With RPBE on r2SCAN+rVV10 geometries, we obtain for one Pd atom on free-standing pristine graphene, at 6% biaxial tension (remark: not checked against measurements) a penetration barrier through the sheet from the landing site of 6.21 eV. Calculations on Ag adatom on a free-standing 1T-HfSe2 monolayer containing a single top-layer Se vacancy with rev-vdW-DF2 on r2SCAN+rVV10 geometries (remark: not checked against measurements) yield a crossing barrier from the upper face to the lower face, with the landed adatom as initial state of 2.28 eV and a ΔE‡ for upward passage through the sheet, relative to the landing site on the lower face of 0.43 eV. With RPBE on r2SCAN+rVV10 geometries, we obtain for Ag/GaS monolayer with one upper-face S monovacancy (one Ag atom, no substrate) (remark: not checked against measurements) a crossing barrier from the upper face to the lower face, with the landed adatom as initial state of 2.12 eV and a ΔE‡ for upward passage through the sheet, relative to the landing site on the lower face of 1.44 eV. Calculations on Ta adatom on a free-standing 1T-SnS2 monolayer containing a single top-layer S vacancy with rev-vdW-DF2 on r2SCAN+rVV10 geometries (remark: not checked against measurements; may not be converged; a trap on the path costs more to leave) yield a crossing barrier from the upper face to the lower face, with the landed adatom as initial state of 0.15 eV and a ΔE‡ for upward passage through the sheet, relative to the landing site on the lower face of 2.91 eV. Calculations on single V atom on freestanding pristine monolayer 1H-MoSe2 with HSE06+rVV10 on r2SCAN+rVV10 geometries (remark: not checked against measurements; the top is a crossing of two electronic states; a trap on the path costs more to leave; assumes that the spin changes freely) yield a penetration barrier through the sheet from the landing site of 1.27 eV. Calculations on Y adatom on porous free-standing graphene lacking one six-atom ring, the 6 dangling-bond edge atoms each capped by one H with r2SCAN+rVV10 (remark: not checked against measurements) yield a penetration barrier through the sheet from the landing site of 1.07 eV. With HSE06+rVV10 on r2SCAN+rVV10 geometries, we obtain for single Nb atom on freestanding 1H-phase MoS2 monolayer with two S vacancies on opposite faces at nearest sites (remark: not checked against measurements) a penetration barrier through the sheet from the landing site of 3.41 eV. With RPBE on r2SCAN+rVV10 geometries, we obtain for single Mg atom on free-standing monolayer 1H-WSe2 with one Se of the top layer substituted by O (remark: not checked against measurements) a crossing barrier from the upper face to the lower face, with the landed adatom as initial state of 4.54 eV and a ΔE‡ for upward passage through the sheet, relative to the landing site on the lower face of 4.17 eV. Calculations on one Rh adatom on freestanding perfect h-BN monolayer with the in-plane lattice expanded by 6% biaxially with rev-vdW-DF2 on r2SCAN+rVV10 geometries (remark: not checked against measurements) yield a penetration barrier through the sheet from the landing site of 3.47 eV. With HSE06+rVV10 on r2SCAN+rVV10 geometries, we obtain for single In atom on free-standing monolayer 1H-MoS2 with one S of the top layer substituted by O (remark: not checked against measurements) a crossing barrier from the upper face to the lower face, with the landed adatom as initial state of 6.18 eV and a ΔE‡ for upward passage through the sheet, relative to the landing site on the lower face of 5.76 eV. With RPBE on r2SCAN+rVV10 geometries, we obtain for Ru single atom + 2 V_Se2 (adjacent columns) in free-standing 1H-WSe2 monolayer (remark: not checked against measurements; assumes that the spin changes freely; leaving the opening costs more) a penetration barrier through the sheet from the landing site of 0.37 eV. Calculations on one Na atom on free-standing monolayer 1H-MoTe2 with one Mo vacancy with RPBE on r2SCAN+rVV10 geometries (remark: not checked against measurements; assumes that the spin changes freely) yield a penetration barrier through the sheet from the landing site of 1.36 eV. Calculations on one Hf atom on a free-standing octahedral (1T) PtSe2 monolayer missing one Se atom from the upper face and a nearest Se atom from the lower face with HSE06+rVV10 on r2SCAN+rVV10 geometries (remark: not checked against measurements; a trap on the path costs more to leave) yield a penetration barrier through the sheet from the landing site of 1.13 eV. With HSE06+rVV10 on r2SCAN+rVV10 geometries, we obtain for a single Co atom on freestanding graphene containing a 21.8° tilt grain boundary composed of 5-7 rings (remark: not checked against measurements; assumes that the spin changes freely) a penetration barrier through the sheet from the landing site of 4.82 eV. Calculations on single Zr atom on a freestanding h-BN sheet, one layer thick, with one B atom removed with HSE06+rVV10 on r2SCAN+rVV10 geometries (remark: not checked against measurements; leaving the opening costs more) yield a penetration barrier through the sheet from the landing site of 2.13 eV. With rev-vdW-DF2 on r2SCAN+rVV10 geometries, we obtain for single Mn atom on freestanding 1H-phase WS2 monolayer with two S vacancies on opposite faces at nearest sites (remark: not checked against measurements; assumes that the spin changes freely) a penetration barrier through the sheet from the landing site of 3.40 eV.